Calculated properties

Q: What does r2SCAN+D3(BJ)-ATM give for substitutional Na on the In site (Na_In) in indium gallium zinc oxide (R3m, No. 160) (sublattice concentration 1/7)?
A: The net magnetic moment of the simulation cell (spin only) is 2 Bohr magnetons and the maximum atom-resolved spin moment is 0.182 Bohr magnetons.

Task: estimate the DFT-PBEsol result for the (10-10) surface of ZrTiGe (P-62m) (6.1 Å film).
Answer: surface formation energy 2.43 J/m²

Task: estimate the DFT (r2SCAN) result for Mn₂Al₅Cd₇ (C2, No. 5).
Answer: net spin moment 0.43 μ_B/atom

Task: estimate the DFT (r2SCAN) result for substitutional Zr on the Nb site (Zr_Nb) (site 2 of 3) in Nb₅Cr (Cmmm, No. 65) (x_Zr = 10%).
Answer: density of electronic states g(E) within roughly 0.4 eV on either side of the Fermi level 1.244 states/eV per atom

Task: estimate the DFT-PBEsol result for Ca2InBi5 (I4/mmm).
Answer: density of electronic states g(E) within roughly 0.4 eV on either side of the Fermi level 0.490 states/eV per atom

Q: What does HISS+SOC give for the (100) WGeAs surface (C2/m, No. 12) (film thickness 12.0 Å)?
A: The calculated VBM–CBM gap is 0.00 eV.

Q: What does MS0 give for KTlAu₂Te₂ (P3̄m1, No. 164) (remark: doubtful: it includes the strain energy of another functional's geometry)?
A: The formation energy is -0.48 eV/atom.

Task: estimate the revTPSS result for substitutional Sc on the Al site (Sc_Al) (site 1 of 7) in GaAl₇N₇As (Pm, No. 6) (sublattice concentration 1/14) (remark: doubtful: it includes the strain energy of another functional's geometry).
Answer: substitution energy -0.50 eV

Q: What does hybrid DFT (HSE06) give for the (110) ZrMoO₄ surface (I4₁/amd, No. 141) (film thickness 5.3 Å)?
A: The EA is 2.53 eV.

Task: estimate the GAM result for ordered ScIn₂Te₁.₅S₂.₅ (Pm, No. 6) (remark: doubtful: it includes the strain energy of another functional's geometry).
Answer: formation energy -0.56 eV/atom

Task: estimate the hybrid DFT (HSE06) result for the (110) LaYNiCu surface (Amm2, No. 38) (film thickness 8.5 Å).
Answer: density of electronic states g(E) within roughly 0.2 eV on either side of the Fermi level 0.800 states/eV per atom

Task: estimate the DFT (r2SCAN) result for the (110) Pt₄PdCu₄ surface (I4/mmm, No. 139) (film thickness 11.3 Å).
Answer: average nearest-neighbor distance 2.608 Å, film thickness measured between the outermost atomic centers 9.527 Å and minimum interatomic distance 2.546 Å